Calculated properties

SiH2Cl2(ad) → SiH2Cl(ad) + Cl(ad) on Co/Si-terminated CoSi(100) precovered with CH2CHCH2 at 3.4 × 10¹⁴ cm⁻² (periodic surface cell of 1.17 square nanometres) was studied in harmonic transition-state theory on r²SCAN+rVV10//rev-vdW-DF2 (remark: the same calculation in rev-vdW-DF2 missed its lab check on clean surfaces' barriers; the layer rearranges into a higher form than its reference, and a lower one may exist; the saddle has no imaginary mode on a rigid slab; the slab's lower magnetic state isn't used), where its 300 °C reverse rate constant per site at unit coverages, log10(k/s⁻¹) equals 3.1.
Within rev-vdW-DF2, the band of the antisymmetric Si-C stretch of CH3 bonded to Si (mixed with the skeletal bend at Si bonded to two C, Cl and O; rock of CH3 bonded to Si; one mode per cell) at the reacting site after the step O-H* + SiMe3Cl → O-SiMe2Cl* + CH4 on α-cristobalite SiO2(101) with 4.9 single silanols per nm² (1.6 nm² cell) (remark: not checked against measurements; the product may have lower forms) is found to have an infrared band strength per cell for out-of-plane polarisation of 1.4 km/mol.